- Pd2TiAl (P63/mmc): r²SCAN enthalpy of formation -0.69 eV per atom
- RhIr₂Te₅Se (Cm): r²SCAN enthalpy of formation -0.37 eV per atom
- Zn₂SnF₆ (P3̄1m): r²SCAN enthalpy of formation -2.48 eV per atom
- Sr₂MnFeO₆ (R3m): r²SCAN+U enthalpy of formation -2.38 eV per atom